Calculated properties

Calculations on hexagonal Zr6FeSe2 (space group P-62m) with r2SCAN yield a volume of 19.5 Å³ per atom.